Calculated properties

A Ga atom (bonded to 4 O; 3.84 Å from the defect) at interstitial H (charge +1; as a hydroxyl; nearest metals Ga at 2.4 Å, Zn at 2.5 Å, In at 2.7 Å, Ga at 2.8 Å and In at 3.1 Å) in amorphous-phase InGaZnO4 was studied in HSE06 on r2SCAN geometries (remark: such values missed their lab check; a learned potential made the glass), where its ⁷¹Ga quadrupole coupling C_Q (eQV_zz/h) equals -17.2 MHz.